First-principles data

Task: estimate the RPBE ΔSCF on r2SCAN+rVV10 geometries result for a surface Pt atom (bonded to 9 Pt, and to Ge of the adsorbate; 0.1 Å above the adsorbate-free surface's top heavy atom) beside the adsorbed product of the step GeH4 → GeH3* + H* on clean (111) surface of platinum (surface coverage 0.94 nm⁻²) (remark: its lab check passed, but had no case like this; the program warned about the relaxation's electronic state; the product may have lower forms).
Answer: Pt 4f7/2 binding energy (referenced to the Fermi level, calibrated to one measured line) 71.33 eV and ΔBE(Pt 4f7/2) vs. the substrate peak 0.27 eV